rev-vdW-DF2//r2SCAN+rVV10 predicts that the ligand transfer O* + BBr3 → O-BBr2* + Br*, which hands Br to a top Zr atom (originally bonded to 6 O) on clean monoclinic ZrO2(-111) surface (1.33 nm² surface cell) (remark: not checked against measurements; a higher saddle may lie on the way; the ligand ends on another atom; the saddle covers only a later part of the step; the saddle covers only part of the step) has a reverse barrier of 0.23 eV.
r2SCAN+rVV10 predicts that a •Ge≡Si3 dangling-bond center close to the SiO2/relaxed Si0.75Ge0.25(001) interface (0.5 Å into the Si0.75Ge0.25 from interface 2, total charge 0, reaction: Ge• + H2O → Ge-OH + H) (remark: one path at one site in one model; the released atom ends up bonded, not free; not checked against measurements) has a reverse barrier of 0.67 eV.
r2SCAN+rVV10 gives a dangling bond of Ge3≡Ge• type near the Ge(001)/Al2O3 interface (0.7 Å into the Ge from interface 1, the upper (001) face of Ge against Al2O3, total charge 0, reaction: among the atoms of Ge• + HCl, a step that breaks Ge-Ge, O-H and O-Al and forms Ge-H and Ge-Cl) (remark: one path at one site in one model; a more direct path may be much lower; not checked against measurements) a reverse barrier of 0.47 eV.
HISS gives a Ge dangling bond (backed by three Ge) near the interface of GeO2 on Ge(001) (0.9 Å into the Ge from interface 1, total charge 0, reaction: Ge• + HF → Ge-F + H) (remark: one path at one site in one model; a route with other bond changes is lower; the climb out of an intermediate well exceeds this barrier; more than one step, with one saddle converged; not checked against measurements) a reverse barrier of 0.06 eV.
HISS predicts that an In dangling bond (backed by two As and two O) near the interface of Al2O3 on In-terminated InAs(001) (1.0 Å into the InAs from interface 1, the upper cation-terminated (001) face of InAs against Al2O3, total charge 0, reaction: In• + H2O → In-OH + H) (remark: one path at one site in one model; the released atom ends up bonded, not free; the end is hardly a minimum; the climb out of an intermediate well exceeds this barrier; more than one step, with one saddle converged; not checked against measurements) has a reverse barrier of 0.04 eV.
ωB97M-V//r2SCAN+rVV10 gives the ligand transfer Cl* + HCOOH → HCOO* + HCl, which hands HCOO to a top Ga atom (originally bonded to 3 N and 2 Cl) on GaN(0001) with 75 % Cl coverage relative to top-layer Ga (1.05 nm² surface cell) (remark: r2SCAN+rVV10 missed its lab check on barriers; a higher saddle may lie on the way; other bonds change too; the polar slab has an unscreened field) a reverse barrier (from the adsorbed products) of -0.03 eV.
HISS gives a trivalent carbon defect bonded to three silicon atoms near the interface of SiO2 on the polar faces of 4H-SiC (0.8 Å into the 4H-SiC from interface 2, the C face, (000-1), of 4H-SiC against SiO2, total charge 0, reaction: C-F → bare C + F in a nearby bond) (remark: one path at one site in one model; the products have a lower arrangement; a lower spin state wasn't relaxed; not checked against measurements) a reverse barrier of 0.26 eV.
HSE06-D3(BJ)//r2SCAN+rVV10 with a ωB97M-V cluster correction gives the etch step (*O)SiF3 + HF(g) + NH3(g) → *OH + NH3(g) + SiF4(g) (HF breaking the last Si-O back bond, with NH3 as the proton's relay; once the site has reacted with 2 HF) on α-cristobalite SiO2(101) with 4.9 F per nm² (1.63 nm² cell) (remark: r2SCAN+rVV10 missed its lab check on barriers; a barrierless path may exist; a higher saddle may lie on the way; the saddle covers only a later part of the step; the saddle covers only part of the step) a reverse barrier (from the adsorbed products) of 0.02 eV.
HISS gives an ordinary bond between two As atoms in the near-interface region of Al2O3 on (001)-oriented, As-terminated GaAs (1.5 Å into the GaAs from interface 2, the lower As-terminated (001) face of GaAs against Al2O3, total charge 0, reaction: As-As + H2O → As-OH + H-As) (remark: one path at one site in one model; may include a change elsewhere in the stack; not checked against measurements) a reverse barrier of 1.68 eV.
rev-vdW-DF2//r2SCAN+rVV10 predicts that the reaction NH3(g) + H* → NH2* + H2(g) (exchange with a surface group; the molecule's H atom bonds to the surface group's H atom, and the rest of the molecule stays on the surface) at a surface In atom on H-covered (0001) surface of InN (fractional H surface coverage 0.75, slab supercell with 1.30 nm² surface area per side) (remark: not checked against measurements; a higher saddle may lie on the way; the barrier may be largely the molecule's release from another site; the saddle covers only a later part of the step; the saddle covers only part of the step; the saddle may be that of another motion) has a reverse barrier (from the adsorbed products) of 0.35 eV.
RPBE//r2SCAN+rVV10 predicts that the reaction O2 → O* + O* (dissociative adsorption) on clean iridium (111) surface (1.02 nm² surface cell) (remark: r2SCAN+rVV10 missed its lab check on barriers; its electronic state is in doubt) has a reverse barrier of 1.24 eV.
RPBE//r2SCAN+rVV10 predicts that the etch step (*Si)Ge(OH)3 + H2O(g) + H2O(g) → *SiH + Ge(OH)4(g) + H2O(g) (H2O breaking the last Ge-Si back bond, with a second H2O as the proton's relay; once the site has reacted with 2 H2O) on Si0.5Ge0.5(100)-(2×1), with one H on each dimer atom (at the Ge that starts bonded to O at 1.78, O at 1.79, O at 1.80 and Si at 2.40 Å, whose 2.40 Å bond breaks, 1.22 nm² cell) (remark: r2SCAN+rVV10 missed its lab check on barriers; may include the relief of strain in an etched pit; one random arrangement of the alloy; the relay never takes the proton) has a reverse barrier (from the adsorbed products) of 2.10 eV.
r2SCAN+rVV10 gives the reaction O-H* + ZnMe2 → O-ZnMe* + CH4 (first ligand exchange) on hexagonal wurtzite ZnO(0001) surface hydroxylated with 5.6 bridge-bonded OH per nm² (1.08 nm² surface cell) (remark: this method missed its lab check on barriers; a higher saddle may lie on the way; the polar slab has an unscreened field; the saddle covers only a later part of the step; the saddle covers only part of the step) a reverse barrier (from the adsorbed products) of 0.90 eV.
HSE06-D3(BJ)//r2SCAN+rVV10 gives the etch step (*Si)SiI3 → *SiI + SiI2(g) (SiI2 leaving; once the site has reacted with 2 HI) on silicon (100) surface in the 2×1 reconstruction with one hydrogen atom at each end of every dimer (1.18 nm² surface cell) (remark: r2SCAN+rVV10 missed its lab check on barriers; may include the relief of strain in an etched pit) a reverse barrier (from the adsorbed products) of 0.24 eV.
r2SCAN+rVV10 predicts that an As dangling bond (backed by one As, one Ga and one In) near the interface of Al2O3 on As-terminated In0.5Ga0.5As(001) (1.4 Å into the In0.5Ga0.5As from interface 2, the lower As-terminated (001) face of In0.5Ga0.5As against Al2O3, total charge 0, reaction: As-H + H2O → As-OH + H2) (remark: one path at one site in one model; an end point may not be fully relaxed; may include a change elsewhere in the stack; more than one step, with one saddle converged; not checked against measurements) has a reverse barrier of 0.46 eV.
r2SCAN+rVV10 predicts that a Si dangling bond with one O and two Si back-bonds near the interface of SiO2 on Si(001) (model 3) (0.7 Å into the Si from interface 2, total charge 0, reaction: Si-H + H′2 → Si-H′ + HH′) (remark: one path at one site in one model; the products have a lower arrangement; the same calculation in HSE06 missed its lab check) has a reverse barrier of 1.33 eV and a reaction energy (final less initial state) of 0.13 eV.
HISS gives Si dangling bond back-bonded to two Si and one O near the HfSiO4/Si(001) interface (0.7 Å into the Si from interface 1, the upper (001) face of Si against HfSiO4, total charge -1, reaction: Si-H + H in a bond of the channel → bare Si + H2) (remark: one path at one site in one model; the bonds that change differ from those named; the same calculation in HSE06 missed its lab check) a reverse barrier of 0.34 eV.
ωB97M-V//r2SCAN+rVV10 predicts that the reaction O-TaCl4* + H2O → O-TaCl3(OH)* + HCl (co-reactant's ligand exchange; following O-H* + TaCl5 → O-TaCl4* + HCl; the grafted Ta is bonded to one O and one OH of the surface) on amorphous InGaZnO4 with 6.9 OH per nm² (1.16 nm² cell) (remark: r2SCAN+rVV10 missed its lab check on barriers; a higher saddle may lie on the way; one patch of a glass that a learned potential made) has a reverse barrier (largest rise from a minimum to a saddle) of 0.35 eV.
RPBE//r2SCAN+rVV10 gives the etch step (*NH)(*O)SiF2 + HF(g) + H2O(g) → (*NH)SiF3 + *OH + H2O(g) (HF breaking the Si-O back bond, with H2O as the proton's relay; once the site has reacted with 1 HF) on non-crystalline Si2N2O with functional groups at areal densities of 1.7 nm⁻² (NH2), 3.4 nm⁻² (OH) and 3.4 nm⁻² (NH) (at the Si coordinated before reaction to two F (1.58, 1.60 Å), one O (1.62 Å) and one N (1.68 Å), the 1.62 Å bond breaking, 1.18 nm² cell) (remark: r2SCAN+rVV10 missed its lab check on barriers; a higher saddle may lie on the way; a lower path may exist; its edge-sharing tetrahedra may be unusually reactive; one patch of a glass that a learned potential made; one site of one small amorphous model; the saddle covers only a later part of the step; the saddle covers only part of the step; the surface is metastable, as it has a lower form) a reverse barrier (from the adsorbed products) of 2.92 eV.
HISS predicts that O vacancy close to the Ge(001)/SiO2 interface (0.5 Å into the amorphous SiO2 from interface 1, total charge +1, reaction: Si-H-Ge → Si-Ge + H on a nearby anion) (remark: one path at one site in one model; the products have a lower arrangement; not checked against measurements) has a reverse barrier of 2.03 eV and a reaction energy (final less initial state) of -0.13 eV.
rev-vdW-DF2//r2SCAN+rVV10 gives the reaction O-H* + Ga(NMe2)3 → O-Ga(NMe2)2* + HNMe2 (first ligand exchange) on hydroxylated (010) surface of β-Ga2O3 with terminal and bridging OH densities of 5.8 and 5.8 nm⁻², respectively (1.37 nm² surface cell) (remark: r2SCAN+rVV10 missed its lab check on barriers; a higher saddle may lie on the way; other bonds change too; the saddle covers only a later part of the step; the saddle covers only part of the step) a reverse barrier (from the adsorbed products) of 0.14 eV.